| Compound | Symmetry | Functional | Remark | Result |
|---|---|---|---|---|
| AlNb₂TaB₈ | #191 | DFT-r2SCAN | - | colour CIELAB (L*) 80; colour CIELAB (a*) 3; colour CIELAB (b*) 5; colour CIELAB (C*) 5 |
| ZrAg₂Te₃ | #12 | r2SCAN+rVV10 | - | electron mass (along b) 0.48 m_e; electron mass (at 13° from [101]) 1.4 m_e; electron mass (at 30° from c) 9.0 m_e |
| ZnBi₂O₄ | #12 | r2SCAN+rVV10 | elastically unstable | elastic constant (C44) -3.5 GPa; elastic constant (C55) 29.4 GPa; elastic constant (C66) 21.4 GPa; elastic constant (C15) -4.1 GPa; elastic constant (C25) -0.2 GPa; elastic constant (C35) 2.9 GPa |
| Mg4NiAu2 | R-3m | DFT-r2SCAN | metallic, and in good metals electrons carry most of the heat | bulk over shear modulus 2.31; longitudinal sound speed 4.12 km/s; transverse sound speed 2.16 km/s; mean sound speed 2.41 km/s; Debye temperature 274 K; minimum lattice thermal conductivity 0.68 W/(m K) |
| GaAu₄Ag₄ | #139 | DFT-r2SCAN | - | states at the Fermi level 0.25 per eV per atom |
| SnMg₂Cs₂Te₄ | #12 | r2SCAN+rVV10 | - | energy above hull 34 meV/atom; cohesive energy 3.09 eV/atom; density 4.63 g/cm³; formation energy with spin-orbit coupling -1.003 eV/atom |
| C₁₆H₂₂O₁₀Pb₂ | #2 | r2SCAN+rVV10 | - | electron mass (at 10° from [110]) 1.8 m_e; electron mass (at 10° from [1−1−1]) 2.4 m_e; electron mass (at 15° from [1−11]) 5.7 m_e |
| Y₄BBr₆ | #15 | DFT-HSE06 | - | computed band gap 0.00 eV |
| Zr₃Ag₂OF₁₂ | #166 | DFT-r2SCAN | - | computed least direct gap 3.59 eV |
| ZnAg₂RbF₅ | #71 | DFT-r2SCAN | - | energy above hull 39 meV/atom; cohesive energy 3.41 eV/atom; density 5.62 g/cm³ |
| C₉H₁₉B₁₀N | #2 | r2SCAN+rVV10 shifted to the HSE06 gap | - | refractive index at 589 nm (at 47° from b) 1.72; refractive index at 589 nm (at 47° from c) 1.85; refractive index at 589 nm (at 43° from b) 1.90 |
| SnPbCl₄ | #14 | DFT-HSE06 | - | computed least direct gap 3.41 eV; computed band gap with spin-orbit coupling 2.63 eV; computed least direct gap with spin-orbit coupling 2.63 eV |